DFT results

With GGA-PBEsol, we obtain for orthorhombic Na2Au2Se3S (space group Amm2, No. 38) a formation enthalpy of -0.5 eV per atom.
Calculations on monoclinic CsRbLi2Zn2S4 (space group C2, No. 5) with r²SCAN yield a formation enthalpy of -1.3 eV per atom.
With PET-MAD-S 1.6 (machine-learned potential), we obtain for trigonal Ga5AlN4As2 (space group P3m1, No. 156) a formation enthalpy of -0.4 eV per atom.
In experiments on Ni3Si (Pm-3m), the formation enthalpy is -148.5 kJ/mol (L12). With r²SCAN, we obtain for Ni3Si (space group Pm-3m) a formation enthalpy of -0.4 eV per atom.